First-principles data

At the MACE-MPA-0+D3(BJ) (machine-learned potential) level, ZnMgO2 (space group R-3m) shows a total-energy difference E − E_Pna21 of -10.84 meV atom⁻¹.